At the B3LYP-D4/C-PCM with no outer waters level, [Co(NH3)2(H2O)4]²⁺(aq) (octahedral, quartet) shows a cobalt–ammonia bond length of 2.133 Å, a shortest Co–O(water) distance of 2.155 Å and a greatest cobalt–oxygen bond length to an aqua ligand of 2.167 Å.